First-principles data

Within r²SCAN (VASP), Sc substituting for Al at the (111) coherent twin boundary in scandium trialuminide (space group Pm-3m) (twinned by reflection) is found to have a magnetic moment of Sc (far from the fault) of 0.13 μB.